DFT results

DFT-HSE06 gives an N dangling bond (backed by two Si and one Ga) with added F near the interface of Si3N4 on the polar faces of Al0.25Ga0.75N (1.3 Å into the amorphous Si3N4 from interface 1, the metal face, (0001), of Al0.25Ga0.75N against Si3N4) (remark: one site in one model; the site was built around H, so may be tight; a lower structure may be missing; the passivant doesn't stay bonded at the defect; the defect moves or rebonds away from this site; not checked against measurements) a binding energy of F relative to an interstitial F 4.7 Å into the amorphous Si3N4, EF at the Al0.25Ga0.75N midgap (positive = bound) of -0.26 eV and an E_bind(F) referenced to F interstitial 4.7 Å deep in a-Si3N4, EF = EC of Al0.25Ga0.75N, positive for binding of -0.26 eV.